Simulation summary

PBEsol on HSE06 geometries predicts that the Ni_Y defect in cubic yttrium(III) oxide in #206 (charge 0, spin 1/2, on the Y site with 6 O at a mean 2.28 Å, about Ci symmetry, nucleus: Y with 6 O at 2.24 to 2.33 Å, 3.96 Å from the atom with the most spin, mean of 2 alike) has a spin-up minus spin-down electron count in the atom's Voronoi cell of 0.000 electrons. harmonic transition-state theory on rev-vdW-DF2 predicts that dissociation of adsorbed SiHCl3 into SiCl3* and H* on the Co/Si-terminated (100) surface of CoSi at an EtCp precoverage of 1.9 nm⁻² (slab area 1.56 × 10⁻¹⁴ cm² per cell) (remark: this method missed its lab check on clean surfaces' barriers; it may split as it lands; may be too fast, as any rise to the separated fragments isn't counted) has a log10 of the forward rate constant in s⁻¹ at 200 °C of 8.7, a log10 of the forward rate constant in s⁻¹ at 300 °C of 9.4 and a log10 of the forward rate constant in s⁻¹ at 400 °C of 9.9. r2SCAN+rVV10 predicts that the etch step *Ga + *NH + HF(g) + HF(g) → *Ga-F + *NH-H + HF(g) (HF splitting its H-F bond over Ga and NH, with a second HF as the proton's relay) on (OH + H)/GaN(10-10) (1 OH per top Ga site, 1 H per top N site) (simulation box with 0.99 nm² in-plane area) has a change in perpendicular dipole moment per cell from the starting surface to the end of the step (positive towards the vacuum, any evolved gas removed) of -0.13 e Å. r2SCAN gives the Y_Mo defect in molybdenum monophosphide in #187 (chemical potentials bounded by the elemental phases or spontaneous vacancy formation, competing compounds not considered) (remark: not checked against measurements) a dissolution energy of Y from bulk Y (Mo-rich) of 0.45 eV and a dissolution energy of Y from bulk Y (P-rich) of -0.96 eV. ωB97X-D3(BJ) gives the gas-phase protolysis Al(CH3)I2 + HI → AlI3 + CH4 a Δ_rS(298 K, 1 bar) of -32.8 J/(mol K) and a reaction zero-point energy change ΔE_ZPE of 12.3 kJ mol⁻¹. PBEsol on HSE06 geometries predicts that the (Cl_C–Sc_Si) defect complex in 4H-carborundum in #186 (4H polytype, charge -1, spin 1/2, on the hexagonal site of C and the quasi-cubic site of Si, about C1 symmetry, nucleus: Sc with 3 C at 2.06 to 2.14 Å and 1 Cl at 2.33 Å, part of the defect, 3.7 Å from the atom with the most spin) (remark: transition-metal guests' couplings missed their lab check) has a Fermi contact hyperfine coupling of ⁴⁵Sc of 1.30 MHz and a ⁴⁵Sc dipolar hyperfine coupling constant T (A_∥ = a_iso + 2T) of 1.01 MHz. r2SCAN+rVV10//rev-vdW-DF2 gives the Rh(C2H4)2(acetylacetonato) complex on Rh(111) pre-dosed with 10.2 O per nm² (1.57 nm² cell, acac: acetylacetonate) (remark: the same calculation in rev-vdW-DF2 missed its lab check on clean surfaces; the energy of spin polarization is rev-vdW-DF2's; includes a transfer of charge that depends on the cell, and is probably overstated; it may split as it lands; the slab's lower magnetic state isn't used; it binds differently on the clean surface) a change in adsorbate binding energy from the clean surface (positive = weakened, negative = strengthened) of 1.38 eV. HSE06 predicts that the (F_O–Ti_Hf) defect complex in ferroelectric orthorhombic hafnium dioxide (charge 0, spin 1/2, on the O site with 3 Hf at a mean 2.10 Å, about C1 symmetry, nucleus: O with 2 Hf at 2.01 to 2.09 Å and 1 Ti at 2.12 Å, 2.12 Å from the atom with the most spin) (remark: the electron may be partly the host's own) has a ¹⁷O A_iso of 2.46 MHz, an axial component of the ¹⁷O hyperfine tensor, (A∥ − A_iso)/2 of -2.04 MHz, an eQV_zz/h at the ¹⁷O nucleus of 1.83 MHz, a quadrupolar asymmetry parameter η_Q of 0.48, a spin-up minus spin-down electron count in the atom's Voronoi cell of 0.015 electrons and a local p-channel spin population (PAW-sphere projection) of 0.002 electrons.